Crystal, Symmetry, Case, Method, Remark, Result
non-crystalline SiO2 carrying 4.1 OH per nm² of surface, -, "Hf atom (in a molecule with no bond to the surface; bonded to 3 N and 5 C) of intact adsorbed HfCp(NMe2)3, surface concentration Γ = 0.69 nm⁻²", r2SCAN+rVV10, "one small patch, and a learned potential made the glass; the surface is metastable, as it has a lower form; at best metastable, as a reacted form is lower", shortest Hf-N bond distance 2.02 Å; Hf-N bond length (max) 2.10 Å; shortest Hf-C bond distance 2.50 Å; Hf-C bond length (max) 2.52 Å; height above the topmost non-hydrogen atom of the adsorbate-free surface 2.2 Å
monoclinic ordered Ga0.125Al0.875N, Cm, "Si at the N position, ordered alloy, 2a site coordinated by 3 Al and 1 Ga at an average distance of 1.91 Å", r2SCAN with HSE06 band edges, may be too deep; the host's gap may be too narrow; this method missed its lab check, (+1/+2) defect level above the top of the valence band 1.49 eV; (+1/+2) defect level below the bottom of the conduction band 3.74 eV
gas-phase ligand-exchange reaction SiBr4 + AlH3 → SiHBr3 + AlH2Br, -, -, transition-state theory with Eckart tunneling on PBE0-D3(BJ)//ωB97X-D3(BJ), "not checked against measurements; overstated, as the saddle lies below the reactants", "log10 rate constant (cm3 molecule-1 s-1, 100 °C, high-P limit) -12.7; log10 rate constant (cm3 molecule-1 s-1, 200 °C, high-P limit) -12.9; log10 rate constant (cm3 molecule-1 s-1, 300 °C, high-P limit) -12.9; log10 rate constant (cm3 molecule-1 s-1, 400 °C, high-P limit) -12.9"
Al, -, r2SCAN-optimized geometry, HSE06 + Boltzmann transport with a constant relaxation time, the same calculation in r2SCAN missed its lab check on Hall coefficients for a constant mean free path, "normal Hall coefficient at 295 K (low field, negative for n-type conduction) -0.052 ×10⁻¹⁰ m³/C"
"loss of one Br atom from adsorbed AlBrI to the surface, forming AlI* and Br*, on Al-terminated Al3Ti(110)", -, -, optB88-vdW//rev-vdW-DF2, this method puts whole depositions too far uphill, ΔE_rxn (species adsorbed separately) 0.34 eV
a free-standing (100) film of 6 cation layers cut from antipolar orthorhombic (Pbca) ZrO2, -, "indexed on a 10.1 × 5.3 × 5.1 Å cell, at -1.5% biaxial strain, bare", r2SCAN+rVV10, not checked against measurements, "in-plane σ_bulk parallel to the 5.01 Å cell edge at the same strain (σ > 0 in tension) -6.00 GPa; tension-positive in-plane stress of the strain-matched bulk at right angles to the 5.01 Å cell edge -6.64 GPa; σ_12 magnitude for bulk material strained to match the film (axis 1 along the 5.01 Å cell edge, axis 2 in-plane) 0.01 GPa; surface stress component parallel to the 5.01 Å lattice vector (positive = tensile) -1.59 N/m; transverse surface stress (90° to the 5.01 Å cell axis, tensile > 0) 1.49 N/m; shear surface stress abs(f_12) (axis 1 along the 5.01 Å lattice vector) 0.01 N/m"
gas-phase reaction Ge(SiCl3)Cl3 → GeCl3 + SiCl3, -, -, CCSD(T)//PBE0-D3(BJ), -, bond strength as the dissociation enthalpy at T = 298 K 293.3 kJ mol⁻¹
amorphous oxide with a metal composition of In:Ga:Zn = 2:1:1, -, "O atom (bonded to 1 In and 2 Ga; 3.60 Å from the defect) at interstitial H (charge +1; as a hydroxyl; nearest metals Ga at 2.5 Å, In at 2.6 Å, In at 2.6 Å, Zn at 2.8 Å and In at 2.9 Å)", LAK on r2SCAN geometries, such values missed their lab check; a learned potential made the glass, electric quadrupole coupling constant C_Q of the O-17 nucleus 4.75 MHz
CH2CHCH on Mo(110) with 9.1 preadsorbed O atoms per nm², -, simulation cell of 1.75 nm² in the surface plane, optB88-vdW//rev-vdW-DF2, the same calculation in rev-vdW-DF2 missed its lab check on clean surfaces; the clean surface's cell may differ in width, adsorption energy relative to that on the clean surface (positive = destabilized) 1.09 eV
Hf-doped rutile TiO2 (3 Hf replacing Ti in 8 formula units), -, "single Imm2 quasirandom structure, fully optimized at zero pressure, rutile prototype axes, a ≤ b", DFT-LDA, the same calculation in PBEsol on the r2SCAN+rVV10 structure missed its lab check, ion-clamped dielectric constant in the a direction 6.02; optical dielectric constant along the b axis 6.02; optical dielectric constant along the c axis 7.08
"wurtzite AlN alloyed with Sr and Sn at 8.33% and 8.33% of the cation sites, respectively", -, "fully relaxed Al40Sr4Sn4N48 supercell, one special quasi-random structure", r2SCAN+rVV10, -, "volume per cation 22.81 Å^3; lattice constant ratio (c/a) 1.601; average internal cell parameter u, in units of c 0.3823"
"CuInP2S6 (monolayer, structure type CuInP2S6)", -, "lowest form kept from a search in a 1×2 cell, on the polar form's lattice, space group P21", r2SCAN+rVV10, "not checked against measurements; only roughly relaxed, and may have returned to the polar or another known form", relative energy (polar phase taken as zero) -37 meV per 10-atom cell; magnitude of the electrostatic potential step across it 0.000 V; distance between the top and bottom atomic planes 3.66 Å
a-Al2O3 surface covered with fluorine at 7.2 atoms/nm², -, "(dimethylamino)trimethylsilane adsorbed, lateral cell area: 1.11 nm²", transition-state theory on ωB97M-V//r2SCAN+rVV10, not checked against measurements; one patch of a glass that a learned potential made; the slab has a lower form, "Arrhenius parameter E_a of molecular desorption at 250 °C 1.84 eV; lg(k_des/s⁻¹), molecular desorption, T = 150 °C -2.1; lg(k_des/s⁻¹), molecular desorption, T = 250 °C 2.1; lg(k_des/s⁻¹), molecular desorption, T = 350 °C 4.9; lg(k_des/s⁻¹), molecular desorption, T = 450 °C 6.9"
Ir, Fm-3m, "free-standing 1.09 nm thick (110) film, 8 atomic layers", PBEsol on rescaled r2SCAN geometries, not checked against measurements, energy per atom relative to the bulk crystal at 0 K 0.539 eV/atom; excess energy per unit nominal surface area at 0 K 3.32 J/m^2
alpha-MoSi2, I4/mmm, Sb on Si's site, RPBE, not checked against measurements, "V_rel 10.0 Å^3; formation energy sensitivity to equibiaxial tensile strain in the (001) plane, ∂E_form/∂ε -217 meV/%; dE_f/dε (uniaxial stress ∥ [100], tensile ε > 0) -82 meV/%"
fluorite CaF2, -, Mo at the Ca position, r2SCAN meta-GGA, this charge state isn't settled, "d_min(Mo–F), q = +4 1.90 Å; Mo off-site displacement, q = +4 0.04 Å; d_min(Mo–F), q = +3 1.98 Å; Mo off-site displacement, q = +3 0.03 Å; d_min(Mo–F), q = +2 2.10 Å; Mo off-site displacement, q = +2 0.00 Å"
hexagonal CuYSi, P63/mmc, r2SCAN-optimized geometry, HSE06 hybrid DFT, -, "a-axis ρ₀λ figure of merit in the constant-mean-free-path approximation 26.1 ×10⁻¹⁶ Ω m²; (ρ₀λ)_c, constant mean free path 62.0 ×10⁻¹⁶ Ω m²; ρλ product (constant mean free path, from the direction-averaged conductivity) 32.4 ×10⁻¹⁶ Ω m²"
gas-phase dissociative electron attachment e⁻ + F2 → F⁻ + F, -, parent molecule: fluorine, r2SCAN-D4//ωB97X-D3(BJ), not checked against measurements, "E_th (thermochemical, 0 K) -1.69 eV"
"In–Cs pair (neutral atoms, isolated)", -, "lowest potential curve found, separated-atom asymptote set to zero", scalar-relativistic CCSD(T), not checked against measurements, pair interaction energy at an interatomic distance of 0.45 Å 4921.5 eV; pair interaction energy at an interatomic distance of 0.5 Å 3639.8 eV; pair interaction energy at an interatomic distance of 0.6 Å 2049.8 eV; pair interaction energy at an interatomic distance of 0.7 Å 1212.3 eV; pair interaction energy at an interatomic distance of 0.8 Å 769.8 eV; pair interaction energy at an interatomic distance of 0.9 Å 490.5 eV
gas-phase dissociation TaF5(PMe3)⁺ (in loosely held pieces) → TaF4(PMe3)⁺ + F, -, -, ωB97M-V//ωB97X-D3(BJ), not checked against measurements, ΔE_diss(0 K) 3.55 eV
wurtzite Al0.67Sc0.33N doped with 12.5% B on the cation sites, -, "cell relaxed to zero stress, single Al26Sc16B6N48 SQS, lowest-energy polarization inversion path found with no imposed uniformity, 48 f.u.", HSE06 on r2SCAN+rVV10 geometries, not checked against measurements, ΔE_sw (switching barrier) 61.6 meV per formula unit
monoclinic (P21/c) HfO2 with Pb on 3.12% of the cation sites and compensating vacancies on 1.56% of the O sites, -, "stress-free, one quasi-random Hf31PbO63 cell", r2SCAN meta-GGA, not checked against measurements, "min(a_pc, b_pc, c_pc) 5.109 Å; intermediate axis length of the pseudocubic unit cell 5.203 Å; longest cell edge in the pseudocubic setting 5.294 Å"
0.25 ML O(hcp)/Ru(0001)-(2×2), -, "W atom (in Cl3OW; bonded to O and 3 Cl, and to O and Ru of the surface) of reacted WOCl4 (split into Cl3OW (on O and Ru) and Cl (on Ru)), surface concentration Γ = 0.99 nm⁻²", r2SCAN+rVV10, other products may be lower, W-O bond distance 1.69 Å; shortest W-Cl bond distance 2.30 Å; W-Cl bond length (max) 2.46 Å; W(adsorbate)-O(surface) bond distance 2.27 Å; W(adsorbate)-Ru(surface) bond distance 2.49 Å; height above the topmost non-hydrogen atom of the adsorbate-free surface 1.3 Å
gaseous AsH2, -, name: arsenic dihydride, ωB97X-D3(BJ), -, zero-point vibrational energy 0.342 eV